According to MACE-MPA-0 (machine-learned potential), HfSi$_{3}$CGe$_{3}$ (Pmm2) has a bulk modulus of 84 GPa. At the DFT (PBEsol) level, RuRh3Al4 (Pmmm) shows a bulk modulus of 216 GPa. According to r2SCAN meta-GGA, CdKSbI$_{5}$Br (P1) has a bulk modulus of 12 GPa. According to DFT (PBEsol), Al2Cu2S2TeSe (Cm) has a bulk modulus of 69 GPa. According to DFT (PBEsol), BiPbCsI$_{6}$ (P312) has a bulk modulus of 7 GPa. According to DFT-LDA, CdSbSe$_{3}$ (R-3) has a bulk modulus of 31 GPa. At the HSE06 hybrid DFT level, InIrZrMg (F-43m) shows a bulk modulus of 144 GPa. At the SevenNet-0 (machine-learned potential) level, Mg3ZnSTe3 (Pmm2) shows a bulk modulus of 40 GPa. According to DFT (PBEsol), VW$_{3}$ (P4/mmm) has a bulk modulus of 297 GPa. At the SevenNet-0 (machine-learned potential) level, MgZrPtAg (F-43m) shows a bulk modulus of 122 GPa. According to PET-OMat-S+D3(BJ) (machine-learned potential), BiAu$_{3}$Na$_{2}$KSb (R3m) has a bulk modulus of 32 GPa. According to DFT (PBEsol), GaLa$_{2}$MgN (P4/mmm) has a bulk modulus of 75 GPa. According to HSE06 hybrid DFT, Zr2Ge (P4/nmm) has a bulk modulus of 121 GPa. According to DFT (PBEsol), Zn$_{2}$CuRu (Fm-3m) has a bulk modulus of 175 GPa. According to PET-OMat-S (machine-learned potential), Cu$_{4}$PdHf (F-43m) has a bulk modulus of 152 GPa. At the DFT (PBEsol) level, Sr2Zn (I4/mmm) shows a bulk modulus of 20 GPa. At the DFT (PBEsol) level, Ag$_{4}$AlCa (F-43m) shows a bulk modulus of 85 GPa. According to PET-MAD-S 1.6 (machine-learned potential), AuNa$_{4}$Cl$_{3}$ (Pm-3m) has a bulk modulus of 26 GPa. At the PET-OMat-S (machine-learned potential) level, Mg$_{2}$Cd$_{2}$SeTe$_{3}$ (Pmm2) shows a bulk modulus of 37 GPa. According to PBEsol+D3(BJ), Sr2Mg4Bi3Sb (Amm2) has a bulk modulus of 41 GPa. According to MACE-MPA-0 (machine-learned potential), PtV$_{7}$ (I4/mmm) has a bulk modulus of 212 GPa. At the MACE-MPA-0 (machine-learned potential) level, TiVSiC$_{3}$ (P3m1) shows a bulk modulus of 142 GPa. According to PET-OMAD-S (machine-learned potential), GaInS$_{2}$ (Pmn2$_{1}$) has a bulk modulus of 31 GPa. At the PBEsol+U level, ZnCdMg$_{2}$Se$_{4}$ (P-42m) shows a bulk modulus of 52 GPa.